Computed values

We ran r2SCAN+rVV10 with dielectric-dependent hybrid r2SCAN band edges on cubic SiGe(110) grown on tetragonal copper indium diselenide (110) (remark: not checked against measurements) and found that its valence band offset ΔE_v (positive if lower in CuInSe₂) is 0.40 eV and its conduction band offset ΔE_c (positive if lower in CuInSe₂) is 0.64 eV.
We ran HSE06 on cubic germanium(110) grown on cubic copper(I) bromide (110) (remark: not checked against measurements) and found that its valence band offset ΔE_v (positive if lower in CuBr) is 0.99 eV and its conduction band offset ΔE_c (positive if lower in CuBr) is -0.47 eV. As measured, the interface of Ge with CuBr has a valence band offset of 0.7 eV (Ge's edge is the higher, photoemission) and a conduction band offset of 1.6 eV (in size, photoemission).
We ran r2SCAN+rVV10 on tetragonal AlInP₂(112) [zincblende (110)] grown on chalcopyrite magnesium germanium arsenide (110) (remark: not checked against measurements) and found that its valence band offset ΔE_v (positive if lower in MgGeAs₂) is -0.27 eV and its conduction band offset ΔE_c (positive if lower in MgGeAs₂) is 0.31 eV.
We ran r2SCAN+rVV10 on I-42d CuGaS2(101) on I-42d CuAlS2(101), fit 2 (remark: not checked against measurements) and found that its valence band offset ΔE_v (positive if lower in CuAlS₂) is 0.19 eV and its conduction band offset ΔE_c (positive if lower in CuAlS₂) is -0.77 eV.